Re_2 on ML 1T-PtSe2, adsorption only, no surface reaction | r2SCAN+rVV10 (remark: this method missed its lab check; rests on an intact structure that is metastable against reacting with the surface) | E_upright/heaped − E_flat -0.38 eV
Cl on O's site in amorphous In-Ga-Zn oxide (In:Ga:Zn = 1:3:6) | HSE06 (remark: a learned potential made the glass; not checked against measurements; some of the neutral vacancies are shallow in r2SCAN, and may ionise in a larger cell) | standard deviation over sites of the Fermi level, counted upwards from the conduction band minimum, at which the ion takes two electrons and parts into a neutral O vacancy and a distant ion (charge +1) 0.35 eV